- Ba4CrTiS8 (Pmc21): r²SCAN cell volume per atom 27.3 Å^3/atom